Calculated properties

formula  system  theory  remark  O K-edge absorption onset shift relative to the same atom without the defect [eV]  E_centroid(with defect) − E_centroid(without defect) for the same atom's O K-edge absorption [eV]
amorphous In-Zn oxide (In:Zn = 1:2)  O atom (neighbours Zn at 1.99 Å (which has 4 O), Zn at 2.01 Å (4 O), Zn at 2.05 Å (4 O), In at 2.17 Å (5 O); 2.59 Å from the defect) at an O vacancy (charge +2; the missing O was bonded to 1 In and 3 Zn; nearest metals Zn at 1.9 Å, Zn at 2.3 Å, In at 2.3 Å, Zn at 2.6 Å and Zn at 2.9 Å)  LAK with a full core hole on r2SCAN geometries  such values missed their lab check; a learned potential made the glass  0.04  -0.32